Simulation summary

Compound	Symmetry	Case	Theory	Remark	Result
ordered Mg$_{0.25}$Zn$_{0.75}$Se	P-43m	silicon in an interstitial position, atomically ordered alloy	r2SCAN meta-GGA	-	net atomic charge of Si from Bader analysis, defect charge state +2 0.72 e; net atomic charge of Si from Bader analysis, defect charge state +1 0.65 e; net atomic charge of Si from Bader analysis, defect charge state 0 0.38 e; net atomic charge of Si from Bader analysis, defect charge state -1 0.09 e
monoclinic HfO2	P21/c	Pd on Hf's site, charge +2, spin 1, about C1 symmetry, nucleus: O with 3 Hf at 2.03 to 2.19 Å, 2.7 Å from the atom with the most spin	r2SCAN on HSE06 geometries	in a test radical the isotropic part was over 25% off the all-electron value	¹⁷O A$_{iso}$ -8.32 MHz; axial component of the ¹⁷O hyperfine tensor, (A∥ − A$_{iso}$)/2 -7.36 MHz
gas-phase reaction MoO2(acac)2 + SiH(NH2)3 → MoH(O)(OSi(NH2)3)(acac)2	-	second reactant: a molecular model of a hydride on nitride; surface modeled: silicon nitride; acac: acetylacetonate	transition-state theory with Eckart tunneling on PW6B95-D3(BJ)//ωB97X-D3(BJ)	not checked against measurements	common logarithm of the high-pressure limiting rate coefficient in cm³ molecule⁻¹ s⁻¹ at 100 °C -27.5; common logarithm of the high-pressure limiting rate coefficient in cm³ molecule⁻¹ s⁻¹ at 200 °C -25.2; common logarithm of the high-pressure limiting rate coefficient in cm³ molecule⁻¹ s⁻¹ at 300 °C -23.7; common logarithm of the high-pressure limiting rate coefficient in cm³ molecule⁻¹ s⁻¹ at 400 °C -22.6
near-interface Si vacancy, HfO$_2$/SiO$_2$ on (001) Si$_{0.75}$Ge$_{0.25}$ strained to the Si lattice	-	4.5 Å into the Si$_{0.75}$Ge$_{0.25}$ from interface 4, the lower (001) face of Si$_{0.75}$Ge$_{0.25}$ against SiO$_2$, site bonded to 1 Ge + 3 Si	r2SCAN meta-GGA	one site in one model; includes a wider rearrangement of the stack; not converged with the cell's size; the same calculation in HSE06 missed its lab check	defect effective U parameter centered on charge state 0 0.30 eV; defect effective U parameter centered on charge state -1 0.41 eV